When amorphous indium gallium zinc oxide (In:Ga:Zn = 2:1:1 in atomic ratio) with interstitial oxygen (at a site where it rests at charge 0 as a peroxide ion, with O bonded to In at 2.25 Å, In at 2.34 Å, and O bonded to In at 2.23 Å, In at 2.29 Å, In at 2.30 Å, Fermi level at the conduction band minimum, against ½O2) is calculated with HISS (remark: a learned potential made the glass; not checked against measurements, and a related check on crystals missed; a single hole may be bound too weakly; one site in one model; includes a lasting rearrangement of the glass), the energy of formation for charge state -1 is 0.12 eV.
We ran PBEsol ΔSCF on r2SCAN+rVV10 geometries on a surface N atom (bonded to H, N and Si; 2.6 Å below the adsorbate-free surface's top heavy atom) beside adsorbed atomic O on amorphous Si3N4 slab with 4.3 F/nm² and 4.3 NH/nm² on its surface (coverage 0.86 per nm²) (remark: its lab check passed, but had no case like this; one small patch, and a learned potential made the glass; the surface is metastable, as it has a lower form; a bond of the surface opens) and found that its N 1s BE (vs. E_vac of the adsorbate-free surface, one-point calibration to experiment) is 404.35 eV and its N 1s relative binding energy (substrate line set to zero) is 1.41 eV.
When Ge at the (11-23)[1-100] symmetric tilt grain boundary in hcp Ru (most stable site, one solute atom per 0.83 nm²) is calculated with DFT-r2SCAN, the smallest Ge-Ru spacing around the Ge solute is 2.50 angstrom, the Bader charge on the Ge solute atom is 0.22 e and the Voronoi atomic volume of segregated Ge is 14.7 Å3.
When the gas-phase oxidative addition Rh(EtCp) + H2O → RhH(EtCp)(OH) is calculated with CCSD(T)//ωB97X-D3(BJ) (remark: the same calculation in ωB97M-V missed its lab check on activation energies; its basis overbinds saddles with such heavy atoms, so the barrier is probably too low), the enthalpy barrier at 298 K with respect to the free reactants on the singlet potential energy surface is 1.0 kJ mol⁻¹.
When the Be_Al–H_i pair in zinc-blende AlAs in #216 (charge 0) is calculated with DFT-r2SCAN, the QTAIM charge of a single As atom 2.4 Å away from the defect centre is -1.12 e, the mean Bader charge on 3 As atoms at 2.5 Å from the defect centre is -2.02 e, the mean Bader charge on 3 Al atoms at 3.8 Å from the defect centre is 1.99 e, the mean Bader charge on 4 Al atoms at 4.0 Å from the defect centre is 1.99 e and the mean Bader charge on 3 Al atoms at 4.3 Å from the defect centre is 1.99 e.
When tetragonal (P42/nmc) Hf0.25Zr0.75O2 with Ga on 6.25% of the cation sites and compensating vacancies on 1.56% of the O sites (stress-free, one quasi-random Zr23Hf7Ga2O63 cell) is calculated with r2SCAN+rVV10, the ECN of Ga is 4.0, the average bond length lav of Ga is 1.892 angstrom, the ECN of Zr is 6.6, the average bond length lav of Zr is 2.148 angstrom, the ECN of Hf is 6.4 and the average bond length lav of Hf is 2.127 angstrom.
When the reaction Ge-Se + NH3 → Ge-NH2 + H-Se of one molecule with one Ge-Se bond in GeSe in the amorphous state (at one 2.4 Å bond picked as typical, with the attacked Ge bonded to 2 Se and 2 Ge, and the leaving Se to 2 Ge at an angle of 96° to the bond) is calculated with r2SCAN+rVV10 (remark: barely checked against measurements; a learned potential made the glass; probably about 0.2 eV too low, to judge by coupled cluster on molecules; the highest of 2 saddles; the attacked bond doesn't fully break), the transition-state energy relative to the gas-phase molecule and pristine glass is 1.70 eV.
We ran r2SCAN+rVV10 on an adsorbed Au atom on an isolated WS2 monolayer (2H polytype) with both in-plane lattice constants expanded by 2% and found that its equilibrium charge state at midgap is 0.00 e.
We ran rev-vdW-DF2 on the band of the bend of OH bonded to two Zn (one mode per cell) at the reacting site after the step O-H* + O-MoO2Cl* → (O)2MoO2* + HCl (earlier: MoO2Cl2 binds at O-H and loses Cl as HCl) on a-InGaZnO4 (6.9 OH/nm²) (1.2 nm² cell) (remark: not checked against measurements; one small patch, and a learned potential made the glass; the product may have lower forms) and found that its IR intensity per cell with the field normal to the surface is 4.3 km/mol.
When an O atom (neighbours In at 2.04 Å (which has 6 O), In at 2.09 Å (6 O), In at 2.18 Å (5 O)) in amorphous In-Ga oxide (In:Ga = 2:1) (defect-free, quenched sample 6, rearranged to a lower form, 1 eV broadening, energy scale calibrated to ZnO's measured peak) is calculated with r2SCAN with a full core hole (remark: not checked against measurements; a learned potential made the glass), the O K-edge absorption cross section at the 1st of 2 peaks is 1.21 Mb and the maximum cross-section σ_max of O K-edge absorption peak 2 of 2 is 0.71 Mb.
We ran HSE06 on r2SCAN geometries on an O atom (bonded to 3 Ga; 3.05 Å from the defect) at interstitial H (charge -1; as H on metal; nearest metals Ga at 1.5 Å, Ga at 2.3 Å, Ga at 2.9 Å, Ga at 3.3 Å and In at 3.4 Å) in In-Ga-O in the amorphous phase (In:Ga at. ratio 1:5) (remark: such values missed their lab check; a learned potential made the glass; usually not the lowest form at this charge) and found that its NQCC C_Q for ¹⁷O is 4.67 MHz.
We ran HSE06 on r2SCAN+rVV10 geometries on Ca,Nb-codoped polar orthorhombic HfO2 (Pca2₁) with 6.25% Ca and 12.5% Nb on the cation sites (stress-free, one quasi-random Hf26Nb4Ca2O64 cell, uniform polarization reversal with the polar and spacer layers swapping roles) (remark: another path to the same state is lower) and found that its calculated energy gap (at the transition state) is 4.8 eV.
When dissociative electron attachment to gas-phase Y(NCO)3 forming NCO⁻ and Y(NCO)2 is calculated with CCSD(T)//ωB97X-D3(BJ) (remark: not checked against measurements), the thermochemical threshold Eth(0 K) is 1.77 eV.
We ran HISS on the Mg_Si–C_i pair in 4H-SiC (on the quasi-cubic site of Si, net spin 1 μB at charge +1 and 0 μB at charge 0, in a metastable form at charge 0) (remark: it has rearranged away from the named sites; such values missed their lab check) and found that its Franck–Condon relaxation energy in charge state +1 after a vertical transition from charge state 0 is 0.84 eV, its S (q = +1, from the q = 0 geometry) is 15, its effective vibrational quantum ħΩ at charge +1 along the generalized coordinate Q between charge states +1 and 0 is 52 meV, its Franck–Condon relaxation energy in charge state 0 after a vertical transition from charge state +1 is 0.70 eV, its S (q = 0, from the q = +1 geometry) is 12 and its effective vibrational quantum ħΩ at charge 0 along the generalized coordinate Q between charge states +1 and 0 is 52 meV.
We ran LC-ωPBE-D3(BJ)/SMD//B3LYP-D4 on the aqueous cleavage of the Hf-O bond of Hf(OH)F2-OHf(OH)3 (a cluster model of HfO2) by H3PO4 (3 further explicit waters, etchant at 1 mol/L, a path on which the metal first binds the new group) (remark: this method missed its lab check; includes the metal's uptake of water; the metal may hold too few waters; forms with a further bridge, which can be much lower, were left out) and found that its ΔG(separated reactants → reactant complex) at 25 °C is -118.6 kJ mol⁻¹, its relative Gibbs energy of TS1 (Hf-O formation, 25 °C, separated reactants taken as zero) is -103.1 kJ mol⁻¹, its ΔG of the first intermediate (bond unbroken, new non-aqua ligand on the metal) vs. separated reactants at 25 °C is -164.5 kJ mol⁻¹, its second-intermediate free energy referenced to the free reactants (bond not yet broken, entering group other than water bonded to the metal, 25 °C) is -116.9 kJ mol⁻¹ and its G_rel of the product complex (25 °C, reference: infinitely separated reactants) is -141.6 kJ mol⁻¹.
We ran r2SCAN ΔSCF on r2SCAN+rVV10 geometries on a surface Hf atom (bonded to 3 O and 4 F, and to S of the adsorbate; 2.1 Å below the adsorbate-free surface's top heavy atom) beside intact adsorbed H2S on fluorinated m-HfO2(-111) at a coverage of 18.3 F atoms nm⁻² (coverage 0.76 per nm²) (remark: its lab check passed, but had no case like this; the surface is metastable, as it has a lower form; a bond of the surface opens; less sure for a transition metal in a compound) and found that its Hf 4f7/2 relative binding energy (substrate line set to zero) is 0.95 eV, its initial-state contribution to the Hf 4f7/2 core-level shift relative to the substrate peak is 0.79 eV and its final-state term of ΔEB(Hf 4f7/2) relative to the substrate peak is 0.16 eV.